We ran GGA-PBEsol on rock salt rubidium hydride (Fm-3m, #225) (+0.75% biaxial strain in the (001) plane) and found that its directionally averaged hole effective mass (harmonic mean) is 0.830 m₀, its strain-induced change in total energy is 0.066 meV atom⁻¹ and its mean in-plane stress (negative in compression) is 0.237 GPa.
We ran LDA on trirutile-type nickel tantalate (no spin) (remark: doubtful) and found that its total energy minus that of the run with ferromagnetic starting moments is 466.7 meV per Ni atom.
We ran LDA on SrPbTi2O6 (Pmm2, #25) (+4.5% shear strain between [001] and [100]) (remark: doubtful) and found that its directionally averaged hole effective mass (harmonic mean) is 1.006 m₀.
We ran HSE06 on SnGeO2 (Imma) and found that its calculated electronic band gap is 0.80 eV.